Computed values

formula & symmetry & case & method & remark & result \\
\hline
heavily doped InP (F-43m) with 3.12% substitution of In by Cd ([Cd] = 6.1×10²⁰ cm⁻³) & - & periodic impurity array (q = 0), undoped r2SCAN+rVV10 latt. params., w/o SOC & LAK on r²SCAN geometries & the same calculation in HSE06 missed its lab check & doping-induced increase in optical bandgap 0.280 eV; hole Drude effective mass 0.560 m_e; ħω_p 1.23 eV \\
pristine Ru(0001) & - & reaction Ti(NMe2)4 → C8H23N4Ti* + H* (by C-H scission; Ti(NMe2)4 = tetrakis(dimethylamido)titanium) at a full inhibitor layer of bis(dimethylamino)dimethylsilane (bound by SiMe2(NMe2)2 → SiC6H17N2* + ½ H2; 1.9 per nm²), less one molecule per cell,, 1.57 nm² of surface per supercell & r²SCAN+rVV10 & - & Bader charge of the reacting C atom at the transition state 0.28 e; Bader charge of the reacting H atom at the transition state -0.09 e \\
clean TiN(100) surface & - & reaction RuCp2 → C10H9Ru* + H* (by C-H scission, with the H going to the surface's N; RuCp2 = bis(cyclopentadienyl)ruthenium) at a full inhibitor layer of butanal (bound by butanal → C4H7O* + ½ H2; 5.6 per nm²), 1.78 nm² of surface per supercell & rev-vdW-DF2//r²SCAN+rVV10 & not checked against measurements; a spectator ligand has slipped on or left its metal; the inhibitors move aside, over an unknown barrier & adsorbed-product state energy with respect to the isolated reactants 3.09 eV \\
dissociative ionization of gas-phase GeF4 by electron impact to give GeF3⁺ + F + 2e⁻ & - & - & r²SCAN-D4//ωB97X-D3(BJ) & not checked against measurements & thermodynamic energy threshold E_thr at 0 K 15.37 eV \\
amorphous HfO2 film surface with an areal OH density of 6.7/nm² & - & reaction O-[C4H12NSi]* + Hf(NMe2)4 → O-Hf(NMe2)3* + [C4H12NSi]NMe2 (Hf(NMe2)4 = tetrakis(dimethylamido)hafnium) at a full inhibitor layer of bis(dimethylamino)dimethylsilane (bound by SiMe2(NMe2)2 + H* → SiC4H12N* + C2H7N; 1.7 per nm²), less one molecule per cell,, 1.19 nm² of surface per supercell & rev-vdW-DF2//r²SCAN+rVV10 & not checked against measurements; one patch of a glass that a learned potential made; other bonds change too & adsorbed-product state energy with respect to the isolated reactants -1.21 eV \\
HfBe2 & P6/mmm, hexagonal & r2SCAN lattice parameters and atomic positions & LAK + Boltzmann transport with a constant relaxation time & the same calculation in r2SCAN missed its lab check on Hall coefficients for a constant mean free path; the lattice has imaginary phonons at 295 K in one or more functionals & ordinary low-field Hall coefficient RH for B ∥ a at 295 K (negative for electrons) 0.831 ×10⁻¹⁰ m³/C; weak-field ordinary Hall constant at 295 K for a c-axis field (positive if hole-like) 3.22 ×10⁻¹⁰ m³/C; orientation-averaged normal Hall coefficient at 295 K (low field, negative for n-type conduction) 1.63 ×10⁻¹⁰ m³/C \\
gas-phase reaction Al(dmap)Cl2 → Al(CH3)Cl2 + CH3N(CH3)CH2CHO & - & dmap: 1-dimethylamino-2-propoxide & rev-vdW-DF2//PBE0-D3(BJ) & not checked against measurements & enthalpy of reaction at 298 K 278.4 kJ mol⁻¹ \\
InGaZnO4:Hf (R3m, 25% substitution on the Zn site, [Hf] = 3.1×10²¹ cm⁻³) & - & Ga and Zn ordered into separate layers, periodic impurities in the neutral charge state, lattice vectors from r2SCAN before doping, SOC off & r2SCAN & the same calculation in HSE06 missed its lab check & c-axis electron conductivity mass of the pristine host under equivalent rigid-band n-type doping 1.07 m_e; optical effective mass normal to c of the undoped host at the same electron density in the rigid-band approximation 0.707 m_e \\
GaAs & - & arsenic vacancy, charge 0, spin 1/2, about Cs symmetry, nucleus: As with 4 Ga at 2.44 to 2.51 Å, 5.99 Å from the atom with the most spin, mean of 2 alike & HSE06 & this charge is never the stable one & quadrupole coupling constant e²qQ/h of ⁷⁵As -22.9 MHz; ηQ 0.87; N↑ − N↓ in the atom's Voronoi cell 0.025 electrons; atomic s spin population ρs (PAW sphere) 0.005 electrons; spin-up minus spin-down p occupation in the atom's PAW sphere 0.010 electrons \\
amorphous In-Zn-O with In:Zn = 2:1 & - & Zn atom (bonded to 4 O; 2.29 Å from the defect) at interstitial H (charge +1; as a hydroxyl; nearest metals Zn at 2.3 Å, In at 2.6 Å, In at 2.7 Å, In at 2.8 Å and In at 2.8 Å) & r2SCAN & such values missed their lab check; a learned potential made the glass & ⁶⁷Zn quadrupole coupling constant (C_Q) -20.1 MHz; asymmetry parameter η of the electric field gradient tensor 0.06 \\
alpha-Al2O3 & - & gold-on-aluminum substitution, charge state -2, off-center Au, phonon-carrier scattering neglected, directionally averaged & HSE06 (partly with r²SCAN force constants) + T-matrix and Boltzmann transport & the same calculation in r2SCAN missed its lab check on dopants that give free carriers; the defect's scattering is probably a little low & lattice contribution to the thermal conductivity at 300 K with 1 × 10¹⁷ defects per cm³ 37.3 W m⁻¹ K⁻¹; lattice thermal conductivity κL (300 K, 1e18 defects/cm³) 36.8 W m⁻¹ K⁻¹; κ_lat(300 K) at a defect concentration of 1×10¹⁹ cm⁻³ 33.9 W m⁻¹ K⁻¹; kph (300 K, defect conc. 1e20 cm⁻³) 23.4 W m⁻¹ K⁻¹; phonon heat conductivity for 1 × 10²¹ defects per cubic centimeter at 300 K 8.51 W m⁻¹ K⁻¹ \\
bare Cu(111) & - & reaction HfCp2Me2 → C12H15Hf* + H* (by C-H scission; HfCp2Me2 = bis(cyclopentadienyl)dimethylhafnium), 0.88 nm² cell, gas at 10 Pa & transition-state theory on optB88-vdW//r²SCAN+rVV10 & r2SCAN+rVV10 missed its lab check on sticking probabilities; with estimated vibrations & Arrhenius activation energy Ea with the adsorbed state as initial state, T = 250 °C 1.33 eV; log10 of the forward rate constant from the adsorbed state (s⁻¹) at 250 °C -1.3; log10 of the rate constant of the reverse reaction in s⁻¹ at 250 °C 4.1; log10 of the reactive uptake coefficient at 250 °C -10.9 \\
adsorbed CO on CoSi(100) (mixed Co/Si termination, 15.4 Si/nm² preadsorbed) & - & slab area 1.17 × 10⁻¹⁴ cm² per cell & optB88-vdW//rev-vdW-DF2 & the same calculation in rev-vdW-DF2 missed its lab check on clean surfaces & binding energy to the surface (negative if bound) -0.85 eV; change in adsorbate binding energy from the clean surface (positive = weakened, negative = strengthened) 1.19 eV \\
TeI⁻ + H dissociation channel of electron attachment to an isolated TeHI molecule & - & - & r²SCAN-D4//ωB97X-D3(BJ) & not checked against measurements & thermodynamic energy threshold E_thr at 0 K 0.17 eV \\
beta-Si3N4 & P63/m, hexagonal & antimony-on-nitrogen substitution, charge -1, spin 1/2, on the N site with 3 Si at a mean 1.74 Å, about Cs symmetry, nucleus: Si with 4 N at 1.73 to 1.74 Å, 4.59 Å from the atom with the most spin & r²SCAN on HSE06 geometries & this charge is never the stable one; the isotropic part lacks core polarization & isotropic ²⁹Si hyperfine parameter A_iso -61.6 MHz; A_dip(²⁹Si) (A∥ = A_iso + 2A_dip) -3.57 MHz \\
LaPdCd & P-62m, hexagonal & r2SCAN lattice parameters and atomic positions & r²SCAN + SOC + Boltzmann transport with a constant mean free path & not checked against measurements & [ρ(B) − ρ(0)]/ρ(0) (orbital, B ⊥ J, mean of three axes, Bλ = 100 T nm) 3.0 %; [ρ(B) − ρ(0)]/ρ(0) (orbital, B ⊥ J, mean of three axes, Bλ = 1000 T nm) 66 %; longitudinal orbital magnetoresistance Δρ/ρ at Bℓ = 100 T nm, averaged over three axes 1.5 %; longitudinal orbital magnetoresistance Δρ/ρ at Bℓ = 1000 T nm, averaged over three axes 28 % \\
Cl loss from adsorbed AlCl3 to give AlCl2* and Cl* on Al/Ni-terminated NiAl(110) with 12.8 atoms/nm² of predeposited Al & - & slab area 0.94 × 10⁻¹⁴ cm² per cell & r²SCAN+rVV10//rev-vdW-DF2 & the same calculation in rev-vdW-DF2 missed its lab check on clean surfaces' barriers; the barrier may be too high, as the path starts above the reactants' lowest state; the surface itself rearranges & ETS − EIS, with the adsorbed reactant as initial state 0.49 eV; transition-state energy relative to the gas-phase reactant -1.16 eV; transition-state energy relative to that on the clean surface, both referenced to the gas phase 0.36 eV \\
gas-phase reaction [Mg(OiPr)2]2 → 2 Mg(OiPr)2 & - & - & a collision-limit estimate on ωB97M(2)//PBE0-D3(BJ) & not checked against measurements & log10(k∞,max/s⁻¹) at 200 °C -11.3; log10(k∞,max/s⁻¹) at 300 °C -5.6; log10(k∞,max/s⁻¹) at 400 °C -1.7 \\
model SiOCH: methylated a-SiO2, 2.8 Si-CH3 nm⁻², 1.4 OH nm⁻² & - & reaction O-H* + SiH3(NSi2H6) → O-SiH2(NSi2H6)* + H2, 1.45 nm² of surface per supercell & rev-vdW-DF2//r²SCAN+rVV10 & not checked against measurements; one patch of a glass that a learned potential made; the slab may have a lower form & adsorbed-product state energy with respect to the isolated reactants -1.42 eV; overall energy change of reaction from isolated reactants to isolated products -1.37 eV; desorption energy of the gaseous by-product 0.05 eV \\
Hacac on Mo(111) & - & Hacac: acetylacetone (enol) & optB88-vdW//rev-vdW-DF2 & the same calculation in rev-vdW-DF2 missed its lab check on binding energies & Gibbs free energy change on adsorption (harmonic) at 200 °C and 10 Pa -1.09 eV; Gibbs free energy change on adsorption (harmonic) at 300 °C and 10 Pa -0.78 eV; Gibbs free energy change on adsorption (harmonic) at 400 °C and 10 Pa -0.48 eV \\
gas-phase ion-pair formation e⁻ + Ti(OMe)3(SMe) → Ti(OMe)2(SMe)⁺ + OCH3⁻ + e⁻ & - & - & PBE0-D3(BJ)//ωB97X-D3(BJ) & not checked against measurements & thermodynamic energy threshold E_thr at 0 K 9.25 eV \\
the Cu adatom on Al-terminated θ-CuAl2(211) & - & ideal cut, lowest-energy termination & r2SCAN & this method missed its lab check on pure metals' adatoms; a lower path may exist; this ideal face wouldn't be stable in equilibrium & Em (∥ [-111]) 1.04 eV; Em (⊥ [-111]) 1.33 eV \\
InGaZnO4 & P2/m, monoclinic & rhodium-on-gallium substitution, Ga and Zn ordered in rows, charge +1, spin 1/2, about Cs symmetry, nucleus: Ga with 5 O at 1.85 to 2.19 Å, 3.4 Å from the atom with the most spin, mean of 2 alike & DD-PBE0 on HSE06 geometries & the isotropic part lacks core polarization & A_iso(⁶⁹Ga) 64.6 MHz; axial hyperfine coupling constant b of ⁶⁹Ga (with A∥ = a + 2b) 5.91 MHz \\
rutile-type TiO2 & - & film orientation: (001), strain: 25% of full match to WO2, space group: I-4, axes: ideal rutile cell with a ≤ b, single domain, temperature: 0 K, fixed strain & r²SCAN+rVV10 with PBEsol's Born charges and ε∞ & this method missed its lab check; its symmetry isn't settled; undoped rutile TiO2 comes out much too soft & average static dielectric constant 221; static relative permittivity along the film normal 319; static relative permittivity along the a axis 172; b-axis static dielectric constant 172; static dielectric constant along c 319 \\
loss of one Cl atom from adsorbed CH3Cl to the Al/Sc-terminated Al3Sc(111) surface, leaving CH3* and Cl* & - & - & harmonic transition-state theory on RPBE//rev-vdW-DF2 & - & log10(k1/s⁻¹), forward step, T = 200 °C 8.0; log10(k1/s⁻¹), forward step, T = 300 °C 9.1; log10(k1/s⁻¹), forward step, T = 400 °C 9.8; log10 of the backward rate constant in site⁻¹ s⁻¹ at 300 °C and unit coverages -3.3; common logarithm of the reaction probability per molecule striking the surface from the gas at 300 °C -5.3 \\
SiO2 on the polar faces of 4H-SiC (model 4) & - & C dangling bond (backed by three Si, a C adatom on the hollow site) (charge 0; spin moment 1 μB; 0.4 Å into the amorphous SiO2 from the interface at the Si face (0001) of 4H-SiC; nearest its centre are C at 0.0 Å, Si at 2.0 Å and Si at 2.0 Å) in a stack & PBEsol on HSE06 geometries & atoms' shifts narrowly missed their lab check; one small model of the interface & initial-state Si 2p binding energy shift due to the defect, for a single atom 3.6 Å from the defect centre -0.11 eV; initial-state O 1s binding energy shift due to the defect, for a single atom 3.7 Å from the defect centre -0.02 eV; initial-state Si 2p binding energy shift due to the defect, for a single atom 3.7 Å from the defect centre -0.01 eV; defect-induced initial-state Si 2p binding-energy shift averaged over 2 atoms 3.8 Å from the defect center 0.00 eV \\
oxygen vacancy near the Al2O3/GaN(0001) interface & - & 0.8 Å into the amorphous Al2O3 from interface 1, the Ga face, (0001), of GaN against Al2O3, total charge 0, reaction: the O vacancy + H2 → 2 H on its cations & HISS + transition-state theory with a kT/h prefactor & one path at one site in one model; not checked against measurements & log₁₀ of the forward reaction rate (s⁻¹) including zero-point energy at 125 °C -2.8; log₁₀ of the forward reaction rate (s⁻¹) including zero-point energy at 400 °C 3.9; log10 kr (s⁻¹, ZPE-corrected, T = 125 °C) -15.8; log10 kr (s⁻¹, ZPE-corrected, T = 400 °C) -3.9 \\
intermediate formed when MoOF4 undergoes gas-phase ligand exchange with AlH3 to yield MoH(O)F3 and AlH2F & - & singlet state, old and new bonds both present & ωB97X-V & - & Mo···Al separation in the additional bonding contact between the reactants 3.04 angstrom; Mayer bond order of the additional Mo–Al bond between the two reactants 0.18; Hirshfeld charge of the first reactant fragment -0.06 e \\
Si & - & vacancy, total magnetic moment 0 μB for q = 0 and 1 μB for q = -1 & DD-r²SCAN & the spin is unsure & (0/-) CTL above the VBM 0.72 eV; (0/-) CTL below the CBM 0.42 eV \\
Heusler ScAu2In & - & r2SCAN lattice parameters and atomic positions & r²SCAN + SOC & - & ballistic conductance per unit area across the (001) plane 0.624 ×10¹⁵ S/m²; ballistic conductance per unit area across the (110) plane 0.639 ×10¹⁵ S/m²; ballistic conductance per unit area across the (111) plane 0.676 ×10¹⁵ S/m² \\
Si-Si bond cleavage in Si(SiH3)2(OH)-SiH3 (a cluster model of silicon) by HF2⁻ in aqueous solution & - & 3 extra explicit H2O, [etchant] = 1 M, associative pathway & DLPNO-CCSD(T)/CBS//B3LYP-D4 plus ωB97M-V/SMD solvation & this method missed its lab check & ΔG(separated reactants → reactant complex) at 25 °C 19.5 kJ mol⁻¹; ΔG‡(TS1) vs. separated reactants (Si–F formation, 25 °C) 64.7 kJ mol⁻¹; relative Gibbs energy of intermediate 1 (adduct, 25 °C, separated reactants = 0) 46.5 kJ mol⁻¹; ΔG of the second intermediate vs. separated reactants (bond broken, new group bound to the center, 25 °C) 75.6 kJ mol⁻¹; Gibbs free energy of TS3 (2 H transfers) relative to the separated reactants at 25 °C 84.8 kJ mol⁻¹; G_rel of the product complex (25 °C, reference: infinitely separated reactants) -83.9 kJ mol⁻¹ \\
amorphous In2O3 (a-In2O3) & - & O atom (neighbours In at 2.07 Å (which has 5 O), In at 2.08 Å (6 O), In at 2.14 Å (6 O)), quenched, defect-free, sample ID 2, 1 eV broadening applied, energy calibrant: measured ZnO peak & r²SCAN with a full core hole & such values missed their lab check; a learned potential made the glass & E_onset (O K-edge, σ = 0.25 Mb) 531.44 eV; E_centroid (O K-edge XAS, 528–548 eV) 538.09 eV; E_peak (O K-edge XAS, peak 1 of 2) 533.9 eV; O K-edge absorption peak energy (2nd of 2 peaks) 538.1 eV \\